bixbyite Y<sub>2</sub>O<sub>3</sub>, Y monovacancy (V<sub>Y</sub>), charge -3, on the Y site with 6 O at 2.28 Å, atom: Y with 6 O at 2.14 to 2.42 Å, 3.5 Å from the defect by r2SCAN ΔSCF (remark: such values missed their lab check, which had only other elements) => core-level Y 3d binding-energy shift (relative to the same site in the perfect crystal) -1.03 eV, core-level Y 3d binding-energy shift (relative to the mean over Y's sites in the perfect crystal) -1.06 eV, initial-state part of the Y 3d shift (relative to the same site in the perfect crystal) -1.02 eV, final-state (screening) part of the Y 3d shift (relative to the same site in the perfect crystal) -0.01 eV